Computed values

LDA predicts that HfAu2Sn in Fm-3m has a formation energy of -0.35 eV/atom. PBEsol predicts that fluorite-type SrCl2 has a formation energy of -2.58 eV/atom. Experimentally, SrCl2 (Fm-3m) has a formation enthalpy of -828.9 kJ/mol, or -2.864 eV/atom (cubic, 298 K). LDA predicts that chromatite (CaCrO4) (remark: doubtful: it includes the strain energy of another functional's geometry) has a formation energy of -2.78 eV/atom. As measured, it has a formation enthalpy of -1379 kJ/mol (tetragonal). LDA gives Ni3S2 in R32 a formation energy of -0.57 eV/atom. When it is measured, the formation enthalpy is -47.7 kcal/mol (298 K). r2SCAN predicts that NaLiN2O6 in R-3 (remark: doubtful: it includes the strain energy of another functional's geometry) has a formation energy of -1.04 eV/atom. revTPSS gives Y3Ag2Ir in P-3m1 (remark: doubtful: it includes the strain energy of another functional's geometry) a formation energy of -0.47 eV/atom. PBEsol gives ScInYN3 in P3m1 a formation energy of -1.25 eV/atom. PET-MAD-S 1.6 (machine-learned potential) gives Ti6AlInC2 in Fm-3m a formation energy of -0.70 eV/atom. r2SCAN predicts that Hf3TiN4 in P-6m2 has a formation energy of -1.83 eV/atom. r2SCAN predicts that Ca3GeAs in Pm-3m has a formation energy of -0.63 eV/atom. PBEsol gives NiCu2In in F-43m a formation energy of -0.02 eV/atom. r2SCAN gives In2NP in R3m (remark: doubtful: it includes the strain energy of another functional's geometry) a formation energy of -0.05 eV/atom. PBEsol predicts that BeZnSeTe in P3m1 has a formation energy of -0.52 eV/atom. r2SCAN predicts that HfNb3N4 in P-6m2 has a formation energy of -1.43 eV/atom. LDA predicts that Zr3NbC4 in Pm-3m has a formation energy of -0.89 eV/atom. PET-OMAD-S+D3(BJ) (machine-learned potential) predicts that InGaAl2N4 in I-42m has a formation energy of -0.93 eV/atom.